At the ωB97M-V//ωB97X-D3(BJ) level, the gas-phase dissociative electron attachment e⁻ + EtOH → C2H5 + OH⁻ (parent molecule: ethanol) (remark: not checked against measurements) shows a thermochemical onset at 0 K of 2.26 eV.

According to PBE0-D3(BJ)//ωB97X-D3(BJ), the gas-phase dissociative ionization e⁻ + GaMe(OMe)2 → Ga(OMe)2⁺ + CH3 + 2 e⁻ (remark: not checked against measurements) has a thermochemical onset at 0 K of 10.57 eV.

According to ωB97M-V//ωB97X-D3(BJ), the electron-induced cleavage of a free Mn(OH)2 molecule into neutral Mn(OH), the OH⁺ fragment ion and 2 outgoing electrons (remark: not checked against measurements) has a thermochemical onset at 0 K of 17.37 eV.

At the PBE0-D3(BJ)//ωB97X-D3(BJ) level, the gas-phase dissociative electron attachment e⁻ + SH(OEt) → SH⁻ + OEt (remark: not checked against measurements; a structure keeps a stray imaginary mode) shows a thermochemical onset at 0 K of 0.20 eV.

According to B2GP-PLYP-D3(BJ)//ωB97X-D3(BJ), the dissociative (e,2e) reaction of gas-phase AlOF2 leading to neutral AlF2 and the O⁺ ion (remark: not checked against measurements) has a thermochemical onset at 0 K of 18.14 eV.

At the B2GP-PLYP-D3(BJ)//ωB97X-D3(BJ) level, the gas-phase dissociative electron attachment e⁻ + GaCpCl2 → GaCl2⁻ + Cp (remark: not checked against measurements) shows a thermochemical onset at 0 K of -0.28 eV.

At the B2GP-PLYP-D3(BJ)//ωB97X-D3(BJ) level, the gas-phase dissociative electron attachment e⁻ + HfCl2(NEtMe) → HfCl(NEtMe)⁻ + Cl (remark: not checked against measurements) shows a thermochemical onset at 0 K of 4.67 eV.

At the r²SCAN-D4//ωB97X-D3(BJ) level, the Cu⁻ + NH2 channel in DEA to Cu(NH2) in the gas phase (remark: not checked against measurements) shows a thermochemical onset at 0 K of 1.33 eV.

According to r²SCAN-D4//ωB97X-D3(BJ), the gas-phase dissociative electron attachment e⁻ + SbHMe → SbMe + H⁻ (remark: not checked against measurements) has a thermochemical onset at 0 K of 1.91 eV.

According to CCSD(T)//ωB97X-D3(BJ), the fragmentation of gaseous RuCl(OH) into RuCl and OH⁻ upon electron capture (remark: not checked against measurements) has a thermochemical onset at 0 K of 2.15 eV.

According to PBE0-D3(BJ)//ωB97X-D3(BJ), the electron-induced cleavage of a free Fe(CO)4(OH2) molecule into neutral Fe(CO)4, the H2O⁺ fragment ion and 2 outgoing electrons (remark: not checked against measurements; the double hybrid and the other functionals disagree; a ground state's spin is unsure) has a thermochemical onset at 0 K of 12.69 eV.

According to B2GP-PLYP-D3(BJ)//ωB97X-D3(BJ), the reaction Ru(CO)(N2)(g) + e⁻ → Ru(CO)⁻(g) + N2⁺(g) + e⁻ (remark: not checked against measurements; spin-contaminated) has a thermochemical onset at 0 K of 15.41 eV.

At the PBE0-D3(BJ)//ωB97X-D3(BJ) level, the gas-phase dissociative ionization e⁻ + InMe(hfac) → In(hfac)⁺ + CH3 + 2 e⁻ (hfac: hexafluoroacetylacetonato) (remark: not checked against measurements) shows a thermochemical onset at 0 K of 9.55 eV.

At the ωB97M-V//ωB97X-D3(BJ) level, the gas-phase dissociative ionization e⁻ + SiH2(OEt)2 → SiH2(OEt)⁺ + OEt + 2 e⁻ (remark: not checked against measurements; a structure keeps a stray imaginary mode) shows a thermochemical onset at 0 K of 11.78 eV.

According to r²SCAN-D4//ωB97X-D3(BJ), the dissociative (e,2e) reaction of gas-phase Al(O)H leading to neutral AlH and the O⁺ ion (remark: not checked against measurements) has a thermochemical onset at 0 K of 19.11 eV.

At the PBE0-D3(BJ)//ωB97X-D3(BJ) level, the gas-phase ion-pair formation e⁻ + SiF2(OH)2 → SiF(OH)2⁺ + F⁻ + e⁻ (remark: not checked against measurements) shows a thermochemical onset at 0 K of 11.09 eV.

According to CCSD(T)//ωB97X-D3(BJ), the gas-phase dissociative electron attachment e⁻ + IrCl2(OH) → IrCl(OH) + Cl⁻ (remark: not checked against measurements; a ground state's spin is unsure) has a thermochemical onset at 0 K of -0.82 eV.

According to r²SCAN-D4//ωB97X-D3(BJ), the gas-phase electron-impact dissociative ionization SbBr + e⁻ → Br⁺ + Sb + 2e⁻ (remark: not checked against measurements) has a thermochemical onset at 0 K of 14.57 eV.

According to B2GP-PLYP-D3(BJ)//ωB97X-D3(BJ), electron-attachment-induced fragmentation of gaseous Ir(PF3) into PF3⁻ and a neutral iridium atom (remark: not checked against measurements; includes a large, rough spin-orbit shift) has a thermochemical onset at 0 K of 3.13 eV.

According to PBE0-D3(BJ)//ωB97X-D3(BJ), the gas-phase ion-pair formation e⁻ + SiO → Si⁺ + O⁻ + e⁻ (remark: not checked against measurements) has a thermochemical onset at 0 K of 14.66 eV.

According to PBE0-D3(BJ)//ωB97X-D3(BJ), the gas-phase dissociative electron attachment e⁻ + TiFCl → TiCl + F⁻ (remark: not checked against measurements) has a thermochemical onset at 0 K of 3.02 eV.

According to CCSD(T)//ωB97X-D3(BJ), the gas-phase dissociative electron attachment e⁻ + GaMe2(OMe) → GaMe(OMe)⁻ + CH3 (remark: not checked against measurements) has a thermochemical onset at 0 K of 1.74 eV.

According to CCSD(T)//ωB97X-D3(BJ), the gas-phase dissociative ionization e⁻ + SiH2(iBu) → SiH2⁺ + iBu + 2 e⁻ (remark: not checked against measurements) has a thermochemical onset at 0 K of 11.72 eV.

According to r²SCAN-D4//ωB97X-D3(BJ), the gas-phase dissociative ionization e⁻ + Si(OEt)3 → Si(OEt)2 + OEt⁺ (rearranged) + 2 e⁻ (remark: not checked against measurements) has a thermochemical onset at 0 K of 9.32 eV.